Calculated properties

[r²SCAN] non-crystalline InGaZnO4 formed by cooling at 3 kelvin per picosecond, Ga atom (bonded to 4 O; 3.78 Å from the defect) at interstitial H (charge -1; as H on metal; nearest metals Zn at 1.6 Å, In at 1.8 Å, In at 3.4 Å, In at 3.4 Å and Zn at 3.4 Å) (remark: not checked against measurements; a learned potential made the glass; usually not the lowest form at this charge; includes a lasting rearrangement of the glass; without the cell's charged background, about 0.2 eV higher per unit of positive charge; with the core hole its sign may differ): initial-state Ga 1s binding-energy shift (relative to its element's mean in the defect-free film) = -0.70 eV, initial-state Ga 1s binding-energy shift (relative to the same atom without the defect) = -0.67 eV
[r²SCAN] am-Ga2O3, Ga atom (bonded to 5 O; 3.83 Å from the defect) at an O vacancy holding one H (charge -1; as H on metal; the missing O was bonded to 3 Ga; nearest metals Ga at 1.6 Å, Ga at 1.6 Å, Ga at 2.1 Å, Ga at 3.3 Å and Ga at 3.4 Å) (remark: not checked against measurements; a learned potential made the glass; metals trap two of the electrons, and in HSE06 such forms are almost never as stable as charge +1; without the cell's charged background, about 0.2 eV higher per unit of positive charge; with the core hole its sign may differ): initial-state Ga 1s binding-energy shift (relative to its element's mean in the defect-free film) = -0.10 eV, initial-state Ga 1s binding-energy shift (relative to the same atom without the defect) = 0.05 eV
[r²SCAN] In-Ga-Zn oxide (amorphous, 2:1:1 metal atomic ratio), Ga atom (bonded to 4 O; 2.90 Å from the defect) at interstitial H (charge -1; as a hydroxyl; nearest metals Zn at 2.4 Å, Ga at 2.9 Å, In at 2.9 Å, In at 2.9 Å and In at 3.0 Å) (remark: not checked against measurements; a learned potential made the glass; it may ionize in a larger cell; metals trap two of the electrons, and in HSE06 such forms are almost never as stable as charge +1; without the cell's charged background, about 0.2 eV higher per unit of positive charge; with the core hole its sign may differ): initial-state Ga 1s binding-energy shift (relative to its element's mean in the defect-free film) = -0.20 eV, initial-state Ga 1s binding-energy shift (relative to the same atom without the defect) = -0.06 eV
[r²SCAN] amorphous ternary oxide containing gallium and zinc in a mole ratio of 1 to 2, Ga atom (bonded to 4 O; 3.57 Å from the defect) at an O vacancy holding two H (charge +2; as one H on metal and a hydroxyl; the missing O was bonded to 1 Ga and 3 Zn; nearest metals Ga at 1.9 Å, Zn at 1.9 Å, Zn at 2.1 Å, Zn at 2.8 Å and Zn at 3.3 Å) (remark: not checked against measurements; a learned potential made the glass; without the cell's charged background, about 0.2 eV higher per unit of positive charge; with the core hole its sign may differ): initial-state Ga 1s binding-energy shift (relative to its element's mean in the defect-free film) = 0.49 eV, initial-state Ga 1s binding-energy shift (relative to the same atom without the defect) = 0.09 eV
[r²SCAN] In-Ga-Zn oxide (amorphous, 1:3:2 metal atomic ratio), Ga atom (neighbours O at 1.84, 1.84 and 1.84 Å; H at 1.64 Å; nearest metal Zn at 2.97 Å; 1.64 Å from the defect) at an O vacancy holding two H (charge 0; as two H on metals; the missing O was bonded to 2 In, 1 Ga and 1 Zn; nearest metals In at 1.6 Å, Ga at 1.8 Å, Zn at 2.7 Å, In at 3.3 Å and Ga at 3.8 Å) (remark: not checked against measurements; a learned potential made the glass; the structure isn't a minimum in HSE06; includes a lasting rearrangement of the glass; with the core hole its sign may differ): initial-state Ga 1s binding-energy shift (relative to its element's mean in the defect-free film) = 0.10 eV, initial-state Ga 1s binding-energy shift (relative to the same atom without the defect) = 0.51 eV